Computed values

| Compound | Symmetry | System | Functional | Calculated energy band gap [eV] |
|---|---|---|---|---|
| Ag5 Al1 Pd1 | P1 | P = 16 GPa | PBEsol | 0.0 |